{"compound": "HfNb2S8Zr", "space_group": "C2/m", "method": "PBEsol", "density of states within about 0.4 eV of the Fermi energy [states/eV per atom]": 0.389}
{"compound": "Cd2SSe", "space_group": "P4/mmm", "method": "rVV10", "density of states within about 0.4 eV of the Fermi energy [states/eV per atom]": 0.296, "polycrystalline shear modulus in the Voigt-Reuss-Hill approximation [GPa]": 30.92, "Hill-averaged Young's modulus [GPa]": 80.33, "Poisson's ratio νH in the Hill approximation": 0.299}
{"compound": "WGeSi", "space_group": "Ibam", "system": "+2.4% uniaxial strain along [010]", "method": "PBE", "density of states within about 0.4 eV of the Fermi energy [states/eV per atom]": 0.191}
{"compound": "C5Ta8", "space_group": "R-3m", "method": "r2SCAN", "density of states within about 0.4 eV of the Fermi energy [states/eV per atom]": 0.405}
{"compound": "Cu3Sb4V2", "space_group": "P6_3/mmc", "method": "rSCAN", "density of states within about 0.4 eV of the Fermi energy [states/eV per atom]": 0.431}
{"compound": "AlFe2O4 spinel", "space_group": "Fd-3m", "method": "AM05", "density of states within about 0.4 eV of the Fermi energy [states/eV per atom]": 0.456, "DOS spin polarization near EF [%]": -65.77, "max. atomic spin moment ms [μ_B]": 3.819}
{"compound": "C4NbSi2Ta", "space_group": "P3m1", "system": "ordering with P3m1 symmetry, 20% of pairs unlike", "method": "LDA", "density of states within about 0.4 eV of the Fermi energy [states/eV per atom]": 0.304}
{"compound": "CdGeAs2", "space_group": "Cm", "method": "r2SCAN", "density of states within about 0.4 eV of the Fermi energy [states/eV per atom]": 0.253}